DFT results

Q: What does HISS give for a C vacancy near the interface of SiO2 on 4H-SiC(11-20) (2.2 Å into the 4H-SiC from interface 2, at a site bonded to 4 Si) (remark: one site in one model; the defect moves or rebonds away from this site; the same calculation in HSE06 missed its lab check)?
A: The effective correlation energy U (charge +1) is 1.80 eV.

Q: What does r2SCAN-D4/SMD//B3LYP-D4 give for the Si-Si cleavage reaction between F⁻(aq) and the Si(OH)₃-SiH₃ cluster model of silicon (4 further explicit waters, etchant at 1 mol/L, associative path) (remark: this method missed its lab check)?
A: The Gibbs energy barrier at 25 °C (largest rise from the reactants or any minimum reached first) is 40.8 kJ/mol and the log10 of the Eyring rate per bond in s⁻¹ (25 °C, 1 mol/L of etchant) is 5.6.

Task: estimate the r2SCAN+rVV10 result for the reaction SiCl4(g) → SiCl3* + Cl* (dissociative adsorption; SiCl3 goes to the C atom and Cl to the Si atom) at an atom of a step's edge and the lower terrace's nearest (bare Si and bare C) on H-precovered 4H-SiC(0001̄) surface with bilayer steps, bare only where the reaction needs open sites (2.62 nm² cell) (remark: this method missed its lab check on barriers).
Answer: activation barrier (from the adsorbed state) 0.48 eV, transition-state energy (relative to the separated reactants) 0.08 eV, reverse barrier 1.21 eV and overall barrier (largest rise from any state to a later one) 0.48 eV

Task: estimate the HSE06-D3(BJ)//r2SCAN+rVV10 with a ωB97M-V cluster correction result for the etch step (*GeCl)(*Si)2SiCl + HCl(g) → (*Si)2SiCl2 + *GeHCl (HCl breaking the Si-Ge dimer bond) on chlorine-passivated Si₀.₅Ge₀.₅(100)-2×1 surface with a single Cl bonded to every dimer atom (at the Si that starts bonded to Cl at 2.05, Si at 2.34, Si at 2.36 and Ge at 2.47 Å, whose 2.47 Å bond breaks, 1.22 nm² cell) (remark: not checked against measurements; one random arrangement of the alloy).
Answer: adsorption energy before reaction (negative if bound) -0.16 eV and reaction energy (from the separated reactants to the product) -0.16 eV

Q: What does LAK ΔSCF on r2SCAN geometries give for a Ti atom (bonded to 4 N at 1.96 to 2.12 Å and 1 O at 2.09 Å; 3.2 Å from the defect's centre; in the electrode's outer plane) at Al on N's site (2.4 Å into the monoclinic HfO2(010) from the electrode's outer plane) in a stack of stack of HfO₂ (monoclinic, (010) orientation) between TiN(001) electrodes with its oxygen content raised by 3.7 atoms/nm² (remark: atoms' shifts narrowly missed their lab check; one small model of the interface; includes a wider rearrangement of the stack; atoms move off their sites)?
A: The core-level Ti 2p3/2 binding energy (from the Fermi level, calibrated to one measured line) is 455.18 eV and the core-level Ti 2p binding-energy shift (relative to the mean line inside the electrode without the defect) is 0.34 eV.

Task: estimate the CCSD(T)//ωB97X-D3(BJ) result for the gas-phase dissociative ionization e⁻ + TiCl(OMe)2 → Ti(OMe)2 + Cl⁺ + 2 e⁻ (remark: not checked against measurements).
Answer: thermochemical threshold energy at 0 K 17.90 eV

Task: estimate the PBEsol result for Cl at the coincidence interface of Ru(0001) with Al-terminated α-Al2O3(0001) (one solute atom per 0.76 nm², matched at 3:1 surface cells, rotated by 30°, Al2O3 strained by -1.6% and -1.6%) (remark: the same calculation in r2SCAN missed its lab check; an idealized interface, with no sites tried inside the Al2O3; the cell's two interfaces act on each other across the thin layer; a lower structure may exist).
Answer: Rice-Wang change in the work of separation per solute atom (negative if embrittling) (solute on the Ru fracture surface) -4.34 eV

Q: What does r2SCAN with HSE06 band edges give for Au at an interstitial site (Auᵢ) in Si₂ON₂ [Cmc2₁] (remark: a lower state may be missing; the carriers may be the host's own; a further charge may be stable)?
A: The lowest stable charge is -1 e.

Task: estimate the r2SCAN+rVV10 result for Hf₀.₅Zr₀.₅O₂ (polar orthorhombic Pca2₁) doped with La on 6.25% of the cation sublattice and charge-balanced by vacancies on 1.56% of O sites ((001) film at +3% biaxial strain, one quasi-random Hf15Zr15La2O63 cell, single domain, axis 1 the long one and 3 along the polarization as counted from fluorite) (remark: not checked against measurements).
Answer: elastic constant C11 85 GPa, elastic constant C22 303 GPa, elastic constant C33 306 GPa, elastic constant C23 85 GPa, elastic constant C13 23 GPa and elastic constant C12 0.0 GPa

Task: estimate the LDA result for wurtzite GaN with Zn on 16.7% of the cation sites and Ti on 16.7% of the cation sites ((0001) film at -2% biaxial strain, one quasi-random Ga32Zn8Ti8N48 cell) (remark: not checked against measurements).
Answer: longitudinal sound speed along c at open circuit 7.90 km/s

Q: What does transition-state theory with Eckart tunneling on ωB97M-V//ωB97X-D3(BJ) give for the reaction of TaF₅ with HCl to form TaClF₄ and HF in the gas phase (remark: this method missed its lab check on rates)?
A: The log10 of the reaction probability per collision (100 °C, high-pressure limit) is -6.6, the log10 of the reaction probability per collision (200 °C, high-pressure limit) is -6.0, the log10 of the reaction probability per collision (300 °C, high-pressure limit) is -5.6 and the log10 of the reaction probability per collision (400 °C, high-pressure limit) is -5.3.

Task: estimate the HSE06 on r2SCAN geometries result for a Ga atom (bonded to 4 O; 3.76 Å from the defect) at an O vacancy (charge 0; the missing O was bonded to 2 In and 1 Ga; nearest metals In at 1.9 Å, In at 1.9 Å, Ga at 3.0 Å, In at 3.1 Å and Ga at 3.5 Å) in amorphous InGaZnO4 (remark: such values missed their lab check; a learned potential made the glass; the sign means little, as η is near 1).
Answer: quadrupole coupling C_Q of ⁷¹Ga -24.6 MHz

Task: estimate the r2SCAN+rVV10 result for AlCl3 adsorbed on hydroxylated tetragonal SrTiO3(001), SrO-ended, with 3.3 OH that bridge two Sr and 3.3 lattice OH per nm² (coverage 0.83 per nm², intact) (remark: not checked against measurements; the real surface's reconstruction is left out; the surface is metastable, as it has a lower form).
Answer: adsorption energy (against half a free Al2Cl6 molecule) -3.60 eV

Task: estimate the r2SCAN result for ZnO [P6₃mc] (wurtzite structure, in shear on (10-10) along [0001], other stresses relaxed) (remark: this method missed its lab check; in r2SCAN an instability sets in before the peak).
Answer: ideal shear strength (first peak of the true stress) 11.5 GPa and ratio of the ideal strength to the shear modulus 0.294

Q: What does r2SCAN+rVV10//rev-vdW-DF2 give for the conversion of TiI₂* and H* to TiI* and HI* on the Si-terminated (210) facet of TiSi (unit cell with b < c < a) (remark: this method puts whole depositions too far uphill)?
A: The reaction energy (each species adsorbed separately) is 2.07 eV.

Task: estimate the r2SCAN result for an O atom (bonded to 1 In, 1 Ga and 2 Zn; 3.35 Å from the defect) at an O vacancy (charge 0; the missing O was bonded to 1 Ga and 3 Zn; nearest metals Ga at 1.4 Å, Zn at 1.7 Å, Zn at 2.0 Å, Zn at 2.2 Å and In at 2.9 Å) in amorphous In-Ga-Zn oxide (In:Ga:Zn = 1:1:2) (remark: not checked against measurements; a learned potential made the glass; with the core hole its sign may differ).
Answer: initial-state O 1s binding-energy shift (relative to its element's mean in the defect-free film) 0.51 eV and initial-state O 1s binding-energy shift (relative to the same atom without the defect) 0.06 eV

Task: estimate the r2SCAN-D4//ωB97X-D3(BJ) result for dissociative electron attachment to gas-phase GaF₂Cl yielding GaFCl⁻ + F (remark: not checked against measurements).
Answer: thermochemical threshold energy at 0 K 2.20 eV

Task: estimate the transition-state theory on ωB97M-V//PBE0-D3(BJ) result for the gas-phase reaction Rh(Me-amd)(cod) + H2 → RhH(cod) + HMe-amd (Me-amd: N,N'-dimethylacetamidinato, cod: 1,5-cyclooctadiene) (remark: not checked against measurements; the saddle lies below the separated products; oxidative addition wasn't searched).
Answer: log10 of the rate per molecule in s⁻¹ under 100 Pa of the co-reactant (200 °C) -4.6, log10 of the rate per molecule in s⁻¹ under 100 Pa of the co-reactant (300 °C) -3.2 and log10 of the rate per molecule in s⁻¹ under 100 Pa of the co-reactant (400 °C) -2.2

Task: estimate the PBEsol on HSE06 geometries result for the model's 8 N atoms bonded to three Ga and one Al in the GaN in a stack of fully strained Al₀.₅Ga₀.₅N on (0001) GaN (remark: atoms' shifts narrowly missed their lab check; one small model of the interface; the alloy is an ordered stand-in).
Answer: mean initial-state N 1s binding-energy shift (relative to the mean line inside the GaN) -0.31 eV, lowest initial-state N 1s binding-energy shift (relative to the mean line inside the GaN) -0.31 eV and highest initial-state N 1s binding-energy shift (relative to the mean line inside the GaN) -0.31 eV

Task: estimate the r2SCAN+rVV10 result for Sc,H-codoped polar orthorhombic HfO₂ (Pca2₁) with Sc on 3.12% of cation sites and H on 1.56% of anion sites (stress-free, one quasi-random Hf31ScO63H cell).
Answer: effective coordination number of H 3.0 and mean bond length of H 2.173 Å

Task: estimate the r2SCAN result for the F–F complex (FO–FO) in monoclinic HfO₂ (charge 0, on the O site with 3 Hf at 2.04 to 2.14 Å, atom: Hf with 5 O at 2.04 to 2.36 Å and 2 F at 2.20 to 2.58 Å, 1.9 Å from the defect).
Answer: Bader charge of Hf (ground state) 2.35 e and change in the Bader charge of Hf (from the perfect crystal) -0.30 e

Task: estimate the LDA result for polar orthorhombic (Pca21) Hf0.5Zr0.5O2 with Sb on 6.25% of the cation sites and compensating vacancies on 1.56% of the O sites (stress-free, one quasi-random Hf15Zr15Sb2O63 cell, uniform polarization reversal through the tetragonal structure) (remark: not checked against measurements; the tetragonal structure is distorted).
Answer: switching barrier 52.3 meV per formula unit, energy of the reversed state relative to the start, with the dopants left in place 36.0 meV per formula unit and spontaneous polarization (half the charge switched along c) 49.2 μC/cm²

Q: What does PBE0-D3(BJ)//ωB97X-D3(BJ) give for the gas-phase dissociative ionization e⁻ + Mo(cod)(CO)2 → Mo(CO)2⁺ + cod + 2 e⁻ (cod: 1,5-cyclooctadiene) (remark: not checked against measurements)?
A: The thermochemical threshold energy at 0 K is 10.07 eV.

Task: estimate the transition-state theory on rev-vdW-DF2//r2SCAN+rVV10 result for the reaction O-H* + MoCl5 → O-MoCl4* + HCl at a full inhibitor layer of 1,2,4-triazole (bound by triazole + OH* → C2H2N3* + H2O; 3.4 per nm²) on amorphous SiO2 with 4.1 OH per nm² (1.45 nm² cell, gas at 10 Pa) (remark: not checked against measurements; one patch of a glass that a learned potential made; the slab has a lower form; with estimated vibrations).
Answer: log10 of the rate constant of the reaction from the adsorbed state in s⁻¹ (400 °C) -11.7